First-principles data

crystal	system	theory	remark	result
Rh(cycloocta-1,5-diene)(C5H5)_ads → Rh(cyclo[CH2CH2CHCHCH2CHCHCH])(C5H5)_ads + H_ads on the (211) facet of rhodium	cod: 1,5-cyclooctadiene	harmonic transition-state theory on optB88-vdW//rev-vdW-DF2	the same calculation in rev-vdW-DF2 missed its lab check on barriers; an adsorbate's ring lies on the surface, and has nearly left its metal	log10 of the forward rate constant in s⁻¹ at 200 °C 8.8; log10 of the forward rate constant in s⁻¹ at 300 °C 9.5; log10 of the forward rate constant in s⁻¹ at 400 °C 10.1; log₁₀(k_−1/s⁻¹), reverse step, per site with θ = 1 for each reacting adsorbate, T = 300 °C -1.9
CH3OH* → CH2OH* + H* on Ru(10-15) precovered with 2.2 tmm nm⁻²	1.35 nm² cell, tmm: trimethylenemethane	harmonic transition-state theory on RPBE//rev-vdW-DF2	the layer rearranges into a lower form than its reference; the layer has a lower arrangement that the search missed; the barrier may be far too high, as the path may not begin at the reactant's lowest pose; counts from the reactant's rearranged layer; the top may be too high, as its layer is in a higher form than the reactant's; the search may have missed a lower arrangement of the layer	log10 of the forward rate constant in s⁻¹ at 200 °C 7.0; log10 of the forward rate constant in s⁻¹ at 300 °C 7.8; log10 of the forward rate constant in s⁻¹ at 400 °C 8.3; log₁₀(k_−1/s⁻¹), reverse step, per site with θ = 1 for each reacting adsorbate, T = 300 °C 5.7
the reaction Al(CH3)2Cl* → Al(CH3)2* + Cl* on Al-terminated θ-CuAl2(001) precovered with 1.1 iPr-amd per nm²	1.83 nm² cell, iPr-amd: N,N'-diisopropylacetamidinate	harmonic transition-state theory on rev-vdW-DF2	this method missed its lab check on clean surfaces' barriers; may be too fast, as any rise to the separated fragments isn't counted	log10 of the forward rate constant in s⁻¹ at 200 °C 10.4; log10 of the forward rate constant in s⁻¹ at 300 °C 10.8; log10 of the forward rate constant in s⁻¹ at 400 °C 11.1; log10 of the reactive sticking coefficient at 300 °C, neglecting site blocking by the layer 0.0
reaction Ni(tmeda)Cl* → Ni(tmeda)* + Cl* on Al-terminated NiAl(100)	tmeda: tetramethylethylenediamine	harmonic transition-state theory on r²SCAN+rVV10//rev-vdW-DF2	the same calculation in rev-vdW-DF2 missed its lab check on barriers	log10 of the forward rate constant in s⁻¹ at 200 °C 10.1; log10 of the forward rate constant in s⁻¹ at 300 °C 10.5; log10 of the forward rate constant in s⁻¹ at 400 °C 10.8; log₁₀(k_−1/s⁻¹), reverse step, per site with θ = 1 for each reacting adsorbate, T = 300 °C 10.1
surface reaction HCOOH(ads) → HCO(ads) + OH(ads) on N(CH3)2-covered Mo(110) (2.7 N(CH3)2 per nm²)	1.12 nm² surface supercell	harmonic transition-state theory on optB88-vdW//rev-vdW-DF2	the same calculation in rev-vdW-DF2 missed its lab check on clean surfaces' barriers	log10 of the forward rate constant in s⁻¹ at 200 °C 12.0; log10 of the forward rate constant in s⁻¹ at 300 °C 12.2; log10 of the forward rate constant in s⁻¹ at 400 °C 12.4; log₁₀(k_−1/s⁻¹), reverse step, per site with θ = 1 for each reacting adsorbate, T = 300 °C -2.8
adsorbed SiH4 reacting with adsorbed Cl to give adsorbed SiH3 plus adsorbed HCl on the Si-terminated (110) surface of Mo3Si precovered with 8.9 Cl per nm²	1.35 nm² surface supercell	harmonic transition-state theory on optB88-vdW//rev-vdW-DF2	the same calculation in rev-vdW-DF2 missed its lab check on clean surfaces' barriers; the layer rearranges into a higher form than its reference, and a lower one may exist	common logarithm of the rate constant of the forward reaction in s⁻¹ per site, at 200 °C and unit coverages -12.8; common logarithm of the rate constant of the forward reaction in s⁻¹ per site, at 300 °C and unit coverages -8.8; common logarithm of the rate constant of the forward reaction in s⁻¹ per site, at 400 °C and unit coverages -6.0; log₁₀(k_−1/s⁻¹), reverse step, per site with θ = 1 for each reacting adsorbate, T = 300 °C -3.5
CoH(PF3)4* → Co(PF3)4* + H* on Co/Si-terminated CoSi(100) with 5.1 preadsorbed CH3 per nm²	1.56 nm² surface supercell	harmonic transition-state theory on r²SCAN+rVV10//rev-vdW-DF2	the same calculation in rev-vdW-DF2 missed its lab check on clean surfaces' barriers; it may split as it lands; the barrier may be too high, as the path starts above the reactants' lowest state; the slab's lower magnetic state isn't used; may be too fast, as any rise to the separated fragments isn't counted	log10 of the forward rate constant in s⁻¹ at 200 °C 2.6; log10 of the forward rate constant in s⁻¹ at 300 °C 4.3; log10 of the forward rate constant in s⁻¹ at 400 °C 5.5
dissociation of Si3H8* into SiH3SiHSiH3* and H* on the Si-terminated C54 TiSi2(111) surface precovered with 15.4 F atoms/nm²	1.36 nm² surface supercell	harmonic transition-state theory on rev-vdW-DF2	this method missed its lab check on clean surfaces' barriers; the surface itself rearranges; the layer rearranges into a lower form than its reference; an adsorbed state may be short-lived; it may split as it lands; the layer has a lower arrangement that the search missed; counts from the reactant's rearranged layer; the top may be too high, as its layer is in a higher form than the reactant's; may include a further rebuilding of the surface	log10 of the forward rate constant in s⁻¹ at 200 °C -13.7; log10 of the forward rate constant in s⁻¹ at 300 °C -9.2; log10 of the forward rate constant in s⁻¹ at 400 °C -6.0
reaction Ir(EtCp)(cod)* + O* → Ir(EtCp)* + cyclo[CH(O)CH2CH2CHCHCH2CH2CH]* on Ir(111) precovered with 5.0 O per nm²	1.61 nm² cell, cod: 1,5-cyclooctadiene	harmonic transition-state theory on r²SCAN+rVV10//rev-vdW-DF2	the same calculation in rev-vdW-DF2 missed its lab check on clean surfaces' barriers; DFT didn't follow the whole path; may be too fast, as any rise to the separated fragments isn't counted	common logarithm of the rate constant of the forward reaction in s⁻¹ per site, at 200 °C and unit coverages -10.4; common logarithm of the rate constant of the forward reaction in s⁻¹ per site, at 300 °C and unit coverages -6.1; common logarithm of the rate constant of the forward reaction in s⁻¹ per site, at 400 °C and unit coverages -3.1
AlH2(CH3)* → AlH2* + CH3* on Al/Ru-terminated RuAl(110)	-	harmonic transition-state theory on r²SCAN+rVV10//rev-vdW-DF2	the same calculation in rev-vdW-DF2 missed its lab check on barriers; a bond is so stretched that an adsorbate may be little more than its pieces; the barrier may be far too high, as the path may not begin at the reactant's lowest pose; no saddle, as the path falls straight to the products; the slab's lower magnetic state isn't used	log10 of the forward rate constant in s⁻¹ at 200 °C -2.4; log10 of the forward rate constant in s⁻¹ at 300 °C 0.0; log10 of the forward rate constant in s⁻¹ at 400 °C 1.7
SiBrN(CH3)2* → N(CH3)2* + SiBr* on the Si-terminated HfSi(210) surface (b < c < a)	-	harmonic transition-state theory on optB88-vdW//rev-vdW-DF2	the same calculation in rev-vdW-DF2 missed its lab check on barriers	log10 of the forward rate constant in s⁻¹ at 200 °C 5.2; log10 of the forward rate constant in s⁻¹ at 300 °C 6.7; log10 of the forward rate constant in s⁻¹ at 400 °C 7.7; log₁₀(k_−1/s⁻¹), reverse step, per site with θ = 1 for each reacting adsorbate, T = 300 °C 8.7
CH2CCHCCH(ads) → CH2CCHCC(ads) + H(ads) on Al/Cu-terminated η2-CuAl(001) in the b < c < a axis setting	-	harmonic transition-state theory on rev-vdW-DF2	this method missed its lab check on barriers	log10 of the forward rate constant in s⁻¹ at 200 °C 4.1; log10 of the forward rate constant in s⁻¹ at 300 °C 5.7; log10 of the forward rate constant in s⁻¹ at 400 °C 6.9; log₁₀(k_−1/s⁻¹), reverse step, per site with θ = 1 for each reacting adsorbate, T = 300 °C 6.1; log10 of the reaction probability per incident gas molecule at 300 °C 0.0
elementary step Ni(CH2CHCH2)2* → Ni(CH2CHCH2)* + CH2CHCH2* over the Si termination of NiSi2(111) in the presence of preadsorbed chlorine (7.8 atoms/nm²)	1.15 nm² surface supercell	harmonic transition-state theory on rev-vdW-DF2	this method missed its lab check on clean surfaces' barriers; it may split as it lands; the surface itself rearranges; the layer rearranges into a higher form than its reference, and a lower one may exist; may be too fast, as any rise to the separated fragments isn't counted	log10 of the forward rate constant in s⁻¹ at 200 °C -0.1; log10 of the forward rate constant in s⁻¹ at 300 °C 1.9; log10 of the forward rate constant in s⁻¹ at 400 °C 3.3
CoH(PF3)4* → Co(PF3)4* + H* over Si-terminated CoSi2(111) in the presence of 2.7 N(CH3)2 per nm²	1.49 nm² surface supercell	harmonic transition-state theory on r²SCAN+rVV10//rev-vdW-DF2	the same calculation in rev-vdW-DF2 missed its lab check on clean surfaces' barriers; may be too fast, as any rise to the separated fragments isn't counted	log10 of the forward rate constant in s⁻¹ at 200 °C 11.6; log10 of the forward rate constant in s⁻¹ at 300 °C 11.9; log10 of the forward rate constant in s⁻¹ at 400 °C 12.1; log10 of the reactive sticking coefficient at 300 °C, neglecting site blocking by the layer 0.0
elementary step Ni(CH2CHCH)* → Ni* + CH2CHCH* on the Al-terminated Ni2Al3(10-11) slab	-	harmonic transition-state theory on rev-vdW-DF2	this method missed its lab check on barriers	log10 of the forward rate constant in s⁻¹ at 200 °C 7.4; log10 of the forward rate constant in s⁻¹ at 300 °C 8.3; log10 of the forward rate constant in s⁻¹ at 400 °C 9.0; log₁₀(k_−1/s⁻¹), reverse step, per site with θ = 1 for each reacting adsorbate, T = 300 °C 9.9